First-principles data

At the B3LYP-D4/C-PCM with no outer waters level, the aqueous species Ga(C2HO4)(H2O)5²⁺ (octahedral, singlet, ligand bound by 1 carboxyl O, protonated at carboxyl O; ligand, in any protonation state: oxalate) shows a length of the O–H bond to the most positive H atom of 0.974 angstrom, an E_ZPE of 433.6 kJ mol⁻¹ and a coordination number of gallium of 6.
At the rev-vdW-DF2 level, the reaction cyclo[CH(O)CH2CH2CHCHCH2CH2CH]* → cod* + O* on Ir(211) (cod: 1,5-cyclooctadiene) shows an O–C distance in the transition state, breaking bond of 2.09 angstrom, a magnitude of the TS imaginary frequency with the slab atoms held fixed of 369 cm^-1, a net charge on the adsorbate at the saddle point (Bader partitioning) of -0.57 e and a ZPE(TS) − ZPE(reactant state) of -0.06 eV.
At the ωB97M-V//ωB97X-D3(BJ) level, the gas-phase dissociation PH2(SMe)⁺ → PH(SMe) + H⁺ (remark: not checked against measurements) shows an E_diss at 0 K of 8.01 eV.
According to r2SCAN-D4//ωB97X-D3(BJ), the gas-phase dissociative electron attachment e⁻ + Ta(O)Me3 → TaMe3⁻ + O (remark: not checked against measurements; a ground state's spin is unsure) has a thermochemical threshold at 0 K of 8.55 eV.
According to HSE06 on r2SCAN geometries, a hydroxyl's H at interstitial H (charge +1) in a-Ga-Zn-O (cation ratio Ga:Zn = 1:5) (remark: such values missed their lab check, which had only other elements; a learned potential made the glass; some sites include a lasting rearrangement of the glass) has a magnitude of the ²H NQCC C_Q, 8-site average of 0.261 MHz, a smallest absolute ²H quadrupole coupling constant C_Q among 8 sites of 0.187 MHz, a ²H quadrupole coupling e²qQ/h (C_Q), largest magnitude among 8 sites of 0.299 MHz and a SD (1σ) of abs(C_Q) for ²H over 8 sites of 0.047 MHz.
According to r²SCAN, the aluminum–oxygen complex (Al_Zn–O_i) in IGZO (space group #10) (Ga and Zn ordered in rows, charge +1, C1 symmetry, local vibrational mode: the 4th highest of 4, mostly of atoms other than the defect's O and Al) (remark: its lab check passed, but had no case like this; may lie within the host's longitudinal optical band) has a wave number within the harmonic approximation of 706 cm^-1.
At the ωB97M-V/SMD//B3LYP-D4 level, the aqueous cleavage of the Si-O bond of Si(OH)2-O in the ring Si(OH)2O(Si(OH)2O)2 (a cluster model of strained SiO2) by OH⁻ (plus 3 explicit H2O, etchant conc. 1 M, proceeding associatively) (remark: this method missed its lab check; the change with temperature is unreliable) shows a Gibbs energy of activation at 80 °C taken as the largest increase from the reactants or any preceding minimum of 58.9 kJ mol⁻¹ and a per-bond log10 TST rate (rate in s⁻¹) for 1 M etchant at T = 80 °C of 4.2.
According to ωB97X-D3(BJ), gaseous GaH(NMe3) (name: hydrido(trimethylamine)gallium) has a center–ligand internuclear distance R(Ga–H) of 1.691 angstrom, a distance between the gallium and nitrogen atoms of 2.342 angstrom and a θ(H–Ga–N) of 84 degrees.
According to HSE06 on r2SCAN geometries, an O atom (bonded to 3 Ga; 2.64 Å from the defect) at an O vacancy holding one H (charge +1; as H on metal; the missing O was bonded to 3 Ga; nearest metals Ga at 1.9 Å, Ga at 2.1 Å, Ga at 2.3 Å, In at 3.0 Å and Ga at 3.4 Å) in amorphous In-Ga oxide (In:Ga = 1:5) (remark: such values missed their lab check; a learned potential made the glass) has a ¹⁷O C_Q of 6.29 MHz.
At the scalar-relativistic PBE0 level, a free pair of neutral iridium atoms (lowest-energy electronic solution found, head-on encounter, energy as ECM) (remark: not checked against measurements) shows a r_min at 1000 eV of 0.775 angstrom and a r_min at 3000 eV of 0.587 angstrom.
At the r2SCAN+rVV10 level, the reaction Si-Si + H2O → Si-OH + H-Si of one molecule with one Si-Si bond in amorphous SiOₓ with x = 1.5 (modelled as Si44O66) (at one 2.42 Å bond picked for a low transition state and for a low product, with the attacked Si bonded to 2 O and 2 Si, and the leaving Si to 2 O and 2 Si at angles of 102°, 111° and 117° to the bond, at the transition state) (remark: the glass is a bond-switching model) shows an imag. freq. (rest of host fixed) of 923 cm^-1, an interatomic distance between the attacked and leaving silicon atoms of 2.97 angstrom, a Si–O_mol distance at the attacked Si of 1.87 angstrom, a distance between the attacking molecule's oxygen and the transferring hydrogen of 1.14 angstrom and a distance between the leaving Si and the transferred H of 1.88 angstrom.
At the PBEsol on r2SCAN geometries level, a recoiling Si atom in Si3N4 (β-Si3N4 structure, bonded to 4 N, 182-atom cell at 0 K, kicked along [0.18 -0.36 0.18 -1], 49° from pointing at a bonded neighbour, on a line that passes 0.8 Å from the Si atom 4.1 Å ahead, one trajectory after a recoil of 67.5 eV) (remark: not checked against measurements) shows a stored energy E_stored of the displacement damage after structural relaxation of 9.00 eV.